r2SCAN+rVV10, under hydrostatic pressure run on yttrium bromide (YBr3) in R-3, no. 148 finished: bulk modulus under hydrostatic pressure = 12 GPa
r2SCAN+rVV10, under hydrostatic pressure run on KNaAl2Se4 in I422, no. 97 finished: bulk modulus under hydrostatic pressure = 31 GPa
r2SCAN+rVV10, under hydrostatic pressure run on LiTlCl4 in I-4 finished: bulk modulus under hydrostatic pressure = 13 GPa